MoRh2Al2Ge3 [P-1] was studied in DFT (r2SCAN), where its E$_{f}$ equals -0.44 eV/atom.

Within Boltzmann equation in PET-MAD (on a structure that the potential relaxed and DFT didn't), CuAl4Sb3Te2 [I-4m2] (temperature: 300) is found to have a phonon mean-free-path at a normalised accumulated thermal conductivity of 0.5 at 300 K (Peierls–Boltzmann equation, ML interatomic potential) of 141.9 nm.

Within DFT (r2SCAN), infinite-layer CuCaO$_{2}$ is found to have an E$_{f}$ of -2.01 eV/atom.

Within DFT-PBEsol, rhombohedral CsAu$_{3}$ intermetallic [R$\bar{3}$m] is found to have a theoretical density of 9.90 g/cm3 and an electronic DOS g(E$_{F}$) of 0.29 per eV per atom.

AsBr5Cl4 [I-4] was studied in rev-vdW-DF2, where its theoretical band gap E$_{g}$ equals 0.26 eV.

Within DFT (r2SCAN), triclinic TeSe [P1] is found to have a theoretical Kane energy parameter of the lowest vertical band-to-band transition of 1.95 eV.

RbCdIn7 [P4/mmm] was studied in r2SCAN+rVV10, where its theoretical density equals 6.56 g/cm3, its energy above the convex hull of competing phases equals 75 meV atom⁻¹, its E$_{coh}$ per atom equals 2.37 eV/atom and its electronic DOS g(E$_{F}$) equals 0.45 per eV per atom.

Within r2SCAN+rVV10, hexagonal Li$_{6}$SiAs [P$\bar{6}$m2] is found to have an E$_{f}$ of -0.47 eV/atom.

rhombohedral strontium indium selenide SrIn$_{2}$Se$_{2}$ [R$\bar{3}$m] was studied in r2SCAN+rVV10, where its theoretical density equals 5.43 g/cm3, its energy above the convex hull of competing phases equals 63 meV atom⁻¹ and its E$_{coh}$ per atom equals 3.68 eV/atom.

monoclinic strontium niobium vanadium oxide SrNbVO$_{6}$ [Cm] was studied in DFT (r2SCAN), where its E$_{f}$ equals -2.94 eV/atom.

tetragonal Ti$_{4}$Nd$_{4}$O$_{9}$Se$_{5}$ [P4/mmm] was studied in r2SCAN, of the electrons alone, at long wavelengths, where its index of refraction equals 2.724 and its birefringence equals 0.302.

cubic MgZrRhTl intermetallic [F$\bar{4}$3m] was studied in r2SCAN+rVV10 (remark: without LO-TO splitting), where its top zone-centre optical mode equals 287 cm⁻¹.